DFT-PBE gives SrCN2 [R-3m] (on the lattice of CaCN2) a ⟨dNN⟩ of 1.541 Å and a Sr-site bond length averaged over the 6 nearest neighbours of 2.487 Å.

DFT-PBEsol gives hexagonal WC [No. 187] (at the lattice parameters of WN) a ⟨dNN⟩ of 2.185 Å and a C-site bond length averaged over the 6 nearest neighbours of 2.185 Å.

DFT-PBE gives Ta6C2N [No. 149] ((0001) in-plane biaxial strain of +1.5%, no out-of-plane cell relaxation) a ⟨dNN⟩ of 2.198 Å, a minimum distance from Ta to its nearest neighbors of 2.196 Å and a maximum distance from Ta to its first-shell neighbors of 2.208 Å.

DFT-PBE predicts that RbCdF3 [No. 221] (at the lattice parameters of CsCdF3) has a ⟨dNN⟩ of 2.470 Å and a Rb-site bond length averaged over the 12 nearest neighbours of 3.225 Å.

PBE+D3(BJ) predicts that PdTeSe [P3m1] (+2% biaxial strain in the (11-20) plane, other dimensions held) has a ⟨dNN⟩ of 2.625 Å, a minimum distance from Te to its nearest neighbors of 2.666 Å and a maximum distance from Te to its first-shell neighbors of 2.678 Å.

DFT (LDA) predicts that monoclinic ZrO2 [No. 14] (-2.25% biaxial strain parallel to (010)) (remark: doubtful) has a ⟨dNN⟩ of 2.039 Å and a minimum distance from Zr to its nearest neighbors of 2.008 Å.

DFT-PBEsol predicts that a two-dimensional crystal of MgNiClBr3 has a ⟨dNN⟩ of 2.478 Å, a height difference Δz between the highest and lowest atoms of 2.901 Å, a unit-cell edge length a of 3.656 Å, a lattice constant b of 6.330 Å and a Ni-site bond length averaged over the 6 nearest neighbours of 2.500 Å.

DFT-PBE predicts that α-NaFeO2-type KBiS2 (at the lattice parameters of TlBiS2) has a ⟨dNN⟩ of 2.957 Å and a K-site bond length averaged over the 6 nearest neighbours of 3.218 Å.